r2SCAN+rVV10 predicts that the 8-formula-unit CaTiO₃ perovskite supercell with 4 Bi substituted for Ca and 4 Sc for Ti (single special quasi-random cell, stress-free bulk, Cc) (remark: not checked against measurements) has a mean bond length of Ca of 2.439 Å, a shortest bond of Ca of 2.307 Å, an effective coordination number of Ca of 6.2, a largest displacement of Ca from its ideal site of 0.40 Å, a mean bond length of Bi of 2.368 Å and a shortest bond of Bi of 2.253 Å.

r2SCAN+rVV10 predicts that a (111) superlattice of perovskite CaTiO3 and CaZrO3 (2 and 2 cation planes in turn, stress-free, space group Pc) (remark: not checked against measurements) has a mean bond length of Ca of 2.448 Å, a shortest bond of Ca of 2.293 Å, an effective coordination number of Ca of 6.9, a largest displacement of Ca from its ideal site of 0.37 Å, a mean bond length of Ti of 1.972 Å and a shortest bond of Ti of 1.935 Å.